First-principles data

When Y2VBiO8 in I-4m2 is calculated with PET-OMAD-S (machine-learned potential) (remark: without LO-TO splitting), the top zone-centre optical mode is 853 cm-1. When CaSc₂In₃ in P2/m, No. 10 is calculated with PET-OMAD-S (machine-learned potential), the maximum zone-centre vibrational frequency of the computational cell is 226.8 cm-1. When BeZnSnPbSb₄ in I4̄, No. 82 is calculated with DFT (PBEsol), the density of states within about 0.2 eV of the Fermi energy is 0.124 states/eV per atom. When SrOCl in C2/m, No. 12 is calculated with MACE-MPA-0+D3(BJ) (machine-learned potential), the mean atomic volume is 20.5 Å³ per atom. We ran vdW-DF-cx on TiPtNiZn in I-4m2 (remark: doubtful: the average over energy may be far from the value at the Fermi level itself, and can even change the other way) and found that its density of states within about 0.2 eV of the Fermi energy is 0.587 states/eV per atom. When cubic BaTiO3 in Pm-3m is calculated with SevenNet-l3i5+D3(BJ) (machine-learned potential), the maximum zone-centre vibrational frequency of the computational cell is 738.3 cm-1. When MnNi2Al in Fm-3m is calculated with DFT (PBEsol) (remark: without LO-TO splitting), the top zone-centre optical mode is 325 cm-1. We ran DFT (r2SCAN) on HfPd₂Ag in I4/mmm, No. 139 and found that its crystallographic density Dx is 12.61 g/cc, its mean distance to the closest neighbouring atom is 2.838 Å, its lattice parameter a is 4.081 Å, its lattice constant c is 7.892 Å and its average nearest-neighbor distance at the 12-coordinate Ag site is 2.854 Å. When NaCl-type gallium nitride (biaxially strained by +1.5% in the (110) plane) is calculated with DFT (r2SCAN), the E_strained − E_unstrained is 7.322 meV/atom and the average in-plane stress (tensile positive) is 8.147 GPa. When Al₃Rh₃Ni₂PdZn₃ in Imm2, No. 44 is calculated with DFT (r2SCAN) (remark: doubtful: the cell is unstable against strain in DFT), the G_Hill is 62.14 GPa, the VRH Young's modulus is 167.8 GPa, the Voigt-Reuss-Hill Poisson ratio ν_VRH is 0.350, the longitudinal sound velocity vl (polycrystalline) is 5.572 km s⁻¹, the polycrystalline transverse sound velocity is 2.674 km s⁻¹ and the Debye temperature from elastic constants is 381.8 K. We ran DFT (PBEsol) on AuPdCuSn in I4̄m2, No. 119 and found that its orientationally averaged ρλ figure of merit is 8.610 10⁻¹⁶ Ω m², its (ρλ)_ab is 8.940 10⁻¹⁶ Ω m², its ρ × λ parallel to the c axis is 8.017 10⁻¹⁶ Ω m², its Voigt-Reuss-Hill Poisson ratio ν_VRH is 0.420, its longitudinal sound velocity vl (polycrystalline) is 3.797 km s⁻¹ and its polycrystalline transverse sound velocity is 1.413 km s⁻¹. When Mg2SiO4 in Fd-3m (+3% uniaxial strain along [111], other dimensions held) is calculated with PET-MAD-S 1.6 (machine-learned potential), the E_strained − E_unstrained is 9.250 meV/atom and the uniaxial tensile stress (negative in compression) is 10.30 GPa.